With r2SCAN+rVV10//rev-vdW-DF2, we obtain for the dissociation of adsorbed RuO(OH) into adsorbed RuO2 and H on Ru(10-15) (remark: this method puts whole depositions too far uphill) a surface reaction energy ΔE, each adsorbate in its own cell of -0.28 eV.
Calculations on the reaction AlH3Br* → AlH3* + Br* on Mo(110) with RPBE//rev-vdW-DF2 (remark: this method puts whole depositions too far uphill; a bond is so stretched that an adsorbate may be little more than its pieces) yield a surface reaction energy ΔE, each adsorbate in its own cell of -0.36 eV.
Calculations on the reaction O-H* + HfI4 → O-HfI3* + HI on amorphous SiO2 with 4.1 OH per nm² (1.45 nm² cell) with ωB97M-V//r2SCAN+rVV10 (remark: not checked against measurements; one patch of a glass that a learned potential made; the slab has a lower form) yield a reaction energy with the products still adsorbed, referenced to the separated reactants of -1.09 eV, a reaction energy including product desorption, relative to the separated reactants of -0.80 eV and an E_des of the gaseous product of 0.30 eV.